Computed values

orthorhombic BaCaCdAsBi(010) (space group Cmc2₁, no. 36), 9.3 Å film
functional: SCAN+rVV10
remark: doubtful: it includes the strain energy of another functional's geometry
surface energy: 0.61 J/m²

Al5As2Sb3 (space group R3m), (11-20) surface, 6.3 Å film
functional: PET-OMAD-S (machine-learned potential)
surface energy: 0.64 J/m²

Zr6Ru5Pd (space group Immm), (001) surface, 20.7 Å film
functional: r²SCAN+rVV10
remark: doubtful: it includes the strain energy of another functional's geometry
surface energy: 2.35 J/m²

hexagonal Ca₂YGa₆(10-10) (space group P6/mmm, no. 191), 19.0 Å film
functional: WC
remark: doubtful: it includes the strain energy of another functional's geometry
surface energy: 1.01 J/m²

tetragonal MnFe₂Ni₃(100) (space group P4/nmm, no. 129), 10.4 Å film
functional: r2SCAN
surface energy: 2.24 J/m²

tetragonal AuCu₃Al₂(001) (space group I4₁/amd, no. 141), 23.0 Å film
functional: BLYP
remark: doubtful: it includes the strain energy of another functional's geometry
surface energy: 1.15 J/m²

HfCoSi (space group I4/mmm), (100) surface, 5.5 Å film
functional: HSE06
remark: doubtful: it includes the strain energy of another functional's geometry
surface energy: 2.67 J/m²

hexagonal Hf₂CSb(11-20) (space group P6₃/mmc, no. 194), 5.1 Å film
functional: r2SCAN
surface energy: 1.84 J/m²

tetragonal Ti₂WB₂(100) (space group P4/mbm, no. 127), 12.0 Å film
functional: TM
remark: doubtful: it includes the strain energy of another functional's geometry
surface energy: 3.86 J/m²

Ba3LaO4 (space group C2/m), (010) surface, 7.5 Å film
functional: BEEF-vdW
remark: doubtful: it includes the strain energy of another functional's geometry
surface energy: 0.63 J/m²

YRuSi (space group P4/nmm), (100) surface, 18.7 Å film
functional: r2SCAN
surface energy: 1.81 J/m²

tetragonal Pt₂Ag₃(101) (space group I4/mmm, no. 139), 8.3 Å film
functional: WC
remark: doubtful: it includes the strain energy of another functional's geometry
surface energy: 1.57 J/m²

NbV6Mo2 (space group C2/m), (001) surface, 8.7 Å film
functional: r²SCAN+D3(BJ)-ATM+SOC
surface energy: 3.22 J/m²

monoclinic TaNb₆Mo₂(100) (space group C2/m, no. 12), 4.9 Å film
functional: PBEsol
surface energy: 2.94 J/m²

cubic TaVRuAl(110) (space group F-43m, no. 216), 8.7 Å film
functional: LDA
remark: doubtful: it includes the strain energy of another functional's geometry
surface energy: 2.56 J/m²

Ir7Rh3 (space group C2/m), (100) surface, 13.5 Å film
functional: MACE-MPA-0 (machine-learned potential)
surface energy: 2.76 J/m²

YAg2Al2 (space group P4/nmm), (110) surface, 4.2 Å film
functional: r2SCAN
surface energy: 1.25 J/m²

In4AlAsSb4 (space group Imm2), (100) surface, 9.0 Å film
functional: r2SCAN
surface energy: 0.49 J/m²

tetragonal IrO₂(101) (space group P4₂/mnm, no. 136), 5.2 Å film
functional: MACE-MPA-0 (machine-learned potential)
surface energy: 1.51 J/m²

tetragonal Ta₂AuAl(100) (space group I4/mmm, no. 139), 9.7 Å film
functional: PET-MAD-S 1.6 (machine-learned potential)
surface energy: 2.36 J/m²

FeCo4Ni3 (space group R3m), (11-20) surface, 6.1 Å film
functional: MEAM (force field)
surface energy: 2.07 J/m²

orthorhombic MnFe₄(001) (space group Fmmm, no. 69), 9.9 Å film
functional: LDA
remark: doubtful: it includes the strain energy of another functional's geometry
surface energy: 3.30 J/m²

Cd2Hg3Te5 (space group Imm2), (100) surface, 6.9 Å film
functional: PBEsol
surface energy: 0.23 J/m²

cubic Ni₂As(111) (space group Fm-3m, no. 225), 9.3 Å film
functional: r2SCAN
surface energy: 0.95 J/m²